DFT results

Task: estimate the PET-OMat-S (machine-learned potential) result for ScIn2GaO6 (scandium indium gallium oxide) (P-6m2, No. 187) (remark: without LO-TO splitting).
Answer: highest optical phonon frequency at Γ 626 1/cm

Q: What does CAM-B3LYP give for Pb2GeSe2Te (P3m1, No. 156) (remark: doubtful: it relaxed to a cell whose proportions differ from the given one's by over 8%)?
A: The calculated minimum vertical band gap is 3.572 eV.

Q: What does GGA-PBEsol give for NiCrF6 (nickel chromium fluoride) (R-3, No. 148) (remark: not the ground state)?
A: The lowest zone-centre optic mode frequency (negative when imaginary) is 134.0 1/cm.

Q: What does GGA-PBEsol give for SrGaTlS4 (P4/nbm)?
A: The Debye temperature from elastic constants is 233.0 K.

Q: What does GAM give for AgIn3Sb2Te2 (P-4m2, No. 115) (+1% biaxial strain in the (001) plane) (remark: without LO-TO splitting)?
A: The highest optical phonon frequency at Γ is 159 1/cm.

Q: What does r²SCAN give for GaAl4P4Sb (R3m, No. 160) (remark: without LO-TO splitting)?
A: The highest optical phonon frequency at Γ is 460 1/cm.

Q: What does GGA-PBEsol give for TaTe4 (tantalum tetratelluride) (P4/mcc, No. 124) (+0.8% uniaxial strain along [001])?
A: The lowest zone-centre optic mode frequency (negative when imaginary) is 38.77 1/cm.

Q: What does PBEsol+D3(BJ) give for HgZnPb2As4 (mercury zinc lead arsenide) (I-4, No. 82)?
A: The density of states within about 0.2 eV of the Fermi energy is 0.110 states/eV per atom.

Q: What does AM05 give for chalcopyrite silver gallium telluride?
A: The heat of formation is -0.21 eV per atom.
In experiments on it, the formation enthalpy is -140.2 kJ/mol, or -0.3633 eV/atom.

Q: What does SevenNet-0 (machine-learned potential) give for Zn4CdS3Se2 (I4mm, No. 107)?
A: The heat of formation is -0.53 eV per atom.

Q: What does vdW-DF-cx give for Cd2ZnS2Te (P3m1, No. 156)?
A: The calculated band-gap energy is 0.00 eV.

Q: What does PET-OMAD-S (machine-learned potential) give for Cd5SSe2Te2 (I4mm, No. 107)?
A: The heat of formation is -0.36 eV per atom.

Task: estimate the rSCAN result for BaRu2AsP (I4mm, No. 107).
Answer: density of states within about 0.2 eV of the Fermi energy 0.340 states/eV per atom

Task: estimate the SOGGA result for SrHgSi (strontium mercury silicide) (P6_3/mmc, No. 194).
Answer: volume per atom 25.1 Å3/atom

Task: estimate the HSE result for PdNiGeSi (Pmn21) (remark: doubtful).
Answer: density of states within about 0.2 eV of the Fermi energy 0.241 states/eV per atom

Task: estimate the AK13 result for Lu7InO12 (lutetium indium oxide) (Pm, No. 6).
Answer: me* 0.93 m0

Task: estimate the PET-OMat-S (machine-learned potential) result for SnPbGe2 (tin lead germanide) (Pmc2_1, No. 26).
Answer: volume per atom 31.7 Å3/atom

Task: estimate the HSE result for Mg2BeHg3Te6 (magnesium beryllium mercury telluride) (P3m1, No. 156) (on the lattice of Mg2BeCd3Te6).
Answer: calculated band-gap energy 0.75 eV

Q: What does GGA-PBEsol give for V3Cr2W7 intermetallic (Immm, No. 71)?
A: The volume per atom is 14.2 Å3/atom.

Q: What does TASK give for RbTaSe2 (rubidium tantalum selenide) (P-6m2, No. 187)?
A: The calculated band-gap energy is 0.89 eV.

Q: What does SevenNet-0 (machine-learned potential) give for Sr2CaPd3Si6 (strontium calcium palladium silicide) (C2/m, No. 12)?
A: The heat of formation is -0.61 eV per atom.

Task: estimate the B3LYP result for PbBi2S4 (lead bismuth sulfide) (R-3m, No. 166).
Answer: calculated band-gap energy 1.83 eV

Task: estimate the HSE06+D3 result for Sr2SCl2 (P-3m1, No. 164).
Answer: volume per atom 29.7 Å3/atom

Q: What does vdW-DF3-opt2 give for Si3C (P-4m2) (-0.8% biaxial strain in the (001) plane)?
A: The volume per atom is 14.7 Å3/atom.